DFT results

Task: estimate the G0W0 with spin-orbit coupling result for tetragonal cesium potassium germanide CsK3Ge9 in No. 107.
Answer: calculated energy band gap 2.01 eV

Task: estimate the r²SCAN+rVV10 result for Fm-3m MgO(100) on F-43m CdTe(100).
Answer: interfacial work of separation 0.424 J/m^2, shortest nearest-neighbor distance across the interface 2.40 Å and interfacial dipole energy -1.16 eV

Task: estimate the r²SCAN+rVV10 with HSE06 band edges result for tellurium dioxide (100) covered by silver chloride (100).
Answer: band offset VBM(film) − VBM(substrate) 1.07 eV and band offset CBM(film) − CBM(substrate) -0.698 eV

Task: estimate the r²SCAN+rVV10 result for silver(100) deposited on lithium antimonide (100) (remark: this method failed a lab check: work of separation).
Answer: interfacial work of separation 1.33 J/m^2

Q: What does r²SCAN+rVV10 give for Fm-3m NaBr(110) on Fm-3m Na2Te(110)?
A: The interfacial work of separation is 0.304 J/m^2, the shortest nearest-neighbor distance across the interface is 2.95 Å and the interfacial dipole energy is 0.110 eV.

Q: What does r²SCAN+rVV10 with HSE06 band edges give for P63mc BeO(10-10) on R-3m RbSmO2(10-11) (remark: 4f levels left out)?
A: The band offset VBM(film) − VBM(substrate) is -3.22 eV and the band offset CBM(film) − CBM(substrate) is 1.49 eV.

Task: estimate the r²SCAN+rVV10 result for BiAlO3(11-20) deposited on trigonal silica(10-10).
Answer: shortest nearest-neighbor distance across the interface 1.58 Å

Task: estimate the r²SCAN+rVV10 with HSE06 band edges result for magnesium metavanadate (001) covered by sodium chloride (110).
Answer: band offset VBM(film) − VBM(substrate) -0.253 eV and band offset CBM(film) − CBM(substrate) 2.45 eV